## layered hexagonal (held flat) AlN with Mg on 25% of the cation sites and Hf on 25% of the cation sites, with the dopants filling whole columns along c, stress-free, Al24Mg12Hf12N48 cell
HSE06 on r2SCAN+rVV10 geometries results
remark: not checked against measurements
E_VBM − E_VBM(wurtzite), aligned at the anions: 0.77 eV
ΔE_c relative to wurtzite (anion-aligned): -0.18 eV

## tantalum atom replacing aluminum at the Σ3 [1-10](111) symmetric tilt grain boundary in RuAl of CsCl type, one solute atom per 0.62 nm²
r²SCAN results
remark: not checked against measurements; the fracture surfaces are metastable
Rice-Wang change in work of separation per solute atom, solute at its most stable site on either fracture surface (negative if embrittling): -0.54 eV
change in work of separation per unit area (solute at its most stable site on either fracture surface): -0.14 J/m²
fracture-surface segregation energy, lowest over the sites of both surfaces, relative to substitutional solute in bulk RuAl (negative = attractive): 0.09 eV

## amorphous oxide with a metal composition of In:Ga:Zn = 10:1:1, In atom (with a share of the trapped electrons; neighbours O at 2.09, 2.21, 2.32 and 2.38 Å; nearest metal In at 3.03 Å; 2.85 Å from the defect) at interstitial H (charge -1; as a hydroxyl; nearest metals Zn at 2.5 Å, In at 2.6 Å, In at 2.8 Å, In at 2.9 Å and In at 3.3 Å)
LAK on r2SCAN geometries results
remark: such values missed their lab check, which had only other elements; a learned potential made the glass; it may ionize in a larger cell; metals trap two of the electrons, and in HSE06 such forms are almost never as stable as charge +1
quadrupole coupling constant C_Q of ¹¹⁵In: -403 MHz
EFG asymmetry parameter η: 0.25

## monoclinic HfO2 in P21/c, no. 14, Ti(Hf)–F(i) pair, charge -2, spin 1/2, about C1 symmetry, nucleus: O with 1 Ti at 1.97 Å and 2 Hf at 2.05 to 2.08 Å, 1.97 Å from the atom with the most spin
r2SCAN on HSE06 geometries results
¹⁷O quadrupole coupling constant: -1.17 MHz
N↑ − N↓ in the atom's Voronoi cell: -0.005 electrons

## perovskite cell of 8 BaZrO3 units with 1 of its barium atoms replaced by magnesium, stress-free, space group Amm2
GGA-PBEsol results
remark: not checked against measurements
lowest non-acoustic phonon frequency at the gamma point (40-atom cell, LO-TO splitting omitted): 71 cm⁻¹
highest zone-centre optical phonon frequency in the 40-atom cell without LO-TO splitting: 788 cm⁻¹

## LaAlO3 in non-crystalline form, reaction Al-O + H2 → Al-H + H-O of one molecule with one Al-O bond, at one 1.81 Å bond picked as typical, with the attacked Al bonded to 5 O, and the leaving O to 2 Al and 1 La at angles of 114° and 125° to the bond
PBE0-D3(BJ) on r2SCAN+rVV10 geometries results
remark: barely checked against measurements; a learned potential made the glass; other bonds change too; probably about 0.2 eV too low, to judge by coupled cluster on molecules; the search is unsure in glasses with a metal; includes the molecule's move from another atom, where it may react more easily; the attacked bond doesn't fully break
activation energy E_a from the lowest-energy pre-reaction state at the bond: 1.40 eV

## α-GaN, Al(Ga)–V(Ga) pair, net spin 2 μB at charge -1 and 1 μB at charge -2
HISS results
remark: such values missed their lab check
E_em^vert (e⁻ capture, initial q = -1): 1.10 eV
optical ionization energy (vertical) for electron detrapping from charge -2: 2.52 eV
vertical emission energy for radiative capture of a hole by the defect in charge state -2: 1.54 eV
vertical hole photoionization energy of the defect in charge state -1: 2.96 eV

## Rh in place of one Ir atom 2.2 Å below the stepped Ir(211) surface
r2SCAN+rVV10 on rescaled rev-vdW-DF2 geometries results
remark: the same calculation in rev-vdW-DF2 missed its lab check on pure metals
ΔE_sub (Rh from Rh(s), Ir to Ir(s)): -0.14 eV
E_seg (vs. equivalent site 4.6 Å deep, negative when this site is preferred): -0.06 eV

## diamond-cubic Ge in Fd-3m, no. 227, Al(Ge)–S(Ge) pair, net spin 1 μB at charge 0 and 0 μB at charge -1
r²SCAN results
remark: it has rearranged away from the named sites; one charge would lose its carrier to a band; depends on the cell's size; one vibration describes it poorly; from an extrapolated curve; such values missed their lab check
Huang–Rhys factor in charge state 0, starting from the geometry of charge state -1: 37
Huang–Rhys factor in charge state -1, starting from the geometry of charge state 0: 0.12

## clean anatase TiO2(101) surface, ordered monolayer of the thiol C6H5F9S (R-SH → RS* + H*, R = 1H,1H,2H,2H-perfluorohexyl, H* on a surface anion), 2.58 molecules per nm², 1 per cell
rev-vdW-DF2 results
remark: this kind of calculation missed its lab check; protons moved, so the layer isn't quite the equation's product
film thickness from the topmost atom of the uncoated substrate to the topmost atom of the monolayer, ignoring hydrogen: 7.0 Å

## SiO2 glass of ordinary density modelled by the bond-switching method, reaction Si-O + HBr → Si-Br + H-O of one molecule with one Si-O bond, at one 1.6 Å bond picked as typical, with the attacked Si bonded to 4 O, and the leaving O to 2 Si at an angle of 147° to the bond
r2SCAN+rVV10 results
remark: the glass is a bond-switching model; the attacked bond doesn't fully break
zero-point contribution to the energy of reaction (referenced to the isolated molecule and pristine glass): 0.15 eV

## bare monoclinic ZrO2(-111), N atom (bonded to N) of intact adsorbed N2O, coverage 0.75 per nm²
r2SCAN on r2SCAN+rVV10 geometries results
remark: less sure, as electrons probably drifted into a level that the hole pulls down
net Bader charge of the core-ionized nitrogen atom, core-hole charge included: -0.20 e
gain in QTAIM electron population of the adsorbate due to the core hole (exaggerates the charge transfer): 0.35

## interstitial H near the interface of SiO2 on Si(001) (model 3), 1.3 Å into the amorphous SiO2 from interface 1, bonded to 1 Si at charge +1, bonded to 1 Si at charge -1
HSE results
remark: one site in one model; one charge is only metastable; its rebonding leaves an atom further out short of a bond; the H stays a proton, with its electrons on the stack's own atoms; this method missed its lab check; includes rebonding
optical (vertical) transition level ε_opt(0→+1) above the valence band edge of Si: 0.28 eV
lattice relaxation energy following the vertical 0 → +1 transition: 1.17 eV
ΔQ (+1/0): 11.2 amu^½ Å

## outward S diffusion at IrSi(011) (Si-terminated), axes b < a < c, 1.3 S atoms/nm², from its most stable site 2.15 to 4.3 Å deep to that up to 2.15 Å deep
BEEF-vdW + harmonic transition-state theory on rescaled rev-vdW-DF2 geometries and vibrations results
remark: not checked against measurements; a whole plane shifted sideways, so it may depend on the slab's size
log₁₀ rate constant (s⁻¹) at 200 °C: -1.2
log₁₀ rate constant (s⁻¹) at 300 °C: 1.3
log₁₀ rate constant (s⁻¹) at 400 °C: 3.1

## bare TiN(100), Cl atom (in Cl3Si; bonded to Si, and to Ti of the surface; one of 4 alike) of the adsorbed product of the step Si2Cl6 → SiCl3* + SiCl3* (SiCl3 = trichlorosilyl), coverage 0.86 per nm²
PBEsol ΔSCF on r2SCAN+rVV10 geometries results
remark: its lab check passed, but had no case like this; the product may have lower forms
BE(Cl 2p3/2) relative to the Fermi edge with single-line experimental calibration: 199.78 eV

## a-In-Sn-Zn-O (In:Sn:Zn = 3:1:2) containing an H_i defect, mean over sites
HSE06 (relaxed in HSE06) + transition-state theory with r2SCAN prefactors results
remark: a learned potential made the glass; not checked against measurements; in r2SCAN it would probably ionise first at some sites; a larger cell would probably lower r2SCAN's barrier at some sites
log₁₀ Γ (Γ in s⁻¹), minimum-barrier H hop between metal sites, charge -1, T = 100 °C: 2.6
log₁₀ Γ (Γ in s⁻¹), minimum-barrier H hop between metal sites, charge -1, T = 250 °C: 5.7